Computed values

Within r2SCAN shifted to the HSE06 gap, K3Na2PuO6 (C2/m) is found to have a RI (long-wavelength limit) of 1.91, an ε∞ of 3.63, a real refractive index (589 nm) of 1.98, a birefringence Δn at long wavelengths of 0.009, a birefringence value (Δn) at λ = 589 nm of 0.008 and a Vd of 14. Within r2SCAN+rVV10, La2NiSb2 (P6_3/mmc) is found to have a density of states at the Fermi level of 0.16 per eV per atom. K3PbIn3I8 (R-3m) was studied in r2SCAN+rVV10, where its cell volume per atom equals 44.5 Å^3/atom. Within r2SCAN meta-GGA, SrY5In6 (Immm) is found to have a Fermi-level DOS projected onto Sr 4d orbitals (per eV per Sr atom) of 0.30, a Fermi-level DOS projected onto Y 4d orbitals (per eV per Y atom) of 0.70, a Fermi-level DOS projected onto In 5s orbitals (per eV per In atom) of 0.047 and a Fermi-level DOS projected onto In 5p orbitals (per eV per In atom) of 0.23. Pr3CCl5 (C2/c) was studied in HSE06 hybrid DFT (remark: 4f levels left out), where its computed minimum direct band gap equals 3.20 eV. CsUO3Br (P2_1/m) was studied in r2SCAN+rVV10 shifted to the HSE06 gap, where its n (λ = 589 nm, E at 23° to a) equals 1.89, its refractive index at 589 nm at 38° to the c axis equals 1.91 and its refractive index for 589 nm light polarised parallel to the b-axis equals 2.00. BaMnS3 (C2/c) was studied in r2SCAN meta-GGA, where its formation energy per atom equals -1.48 eV per atom. Within r2SCAN meta-GGA, Sr2SnS5 (P2_12_12) is found to have a ⟨V_Bader⟩(Sr) of 18.2 Å^3, a ⟨V_Bader⟩(Sn) of 16.4 Å^3 and a ⟨V_Bader⟩(S) of 27.6 Å^3. Within r2SCAN meta-GGA, La3Sn2 (P4/mbm) is found to have a formation energy per atom of -0.84 eV per atom. Within r2SCAN meta-GGA, HfSnS2 (R-3m) is found to have an absorptive part of the interband relative permittivity at 3 eV of 8.7 and an absorptive part of the interband relative permittivity at 5 eV of 5.3. Within r2SCAN meta-GGA, Ba2ZrTaO6 (Fm-3m) is found to have a nearest-neighbour bond length d(Ta–O) of 2.02 Å, a nearest-neighbour bond length d(Zr–O) of 2.13 Å and a nearest-neighbour bond length d(Ba–O) of 2.93 Å. Zn3BeS4 (R3m) was studied in r2SCAN shifted to the HSE06 gap, where its no(589 nm) equals 2.34 and its n (E ∥ c, λ = 589 nm) equals 2.36.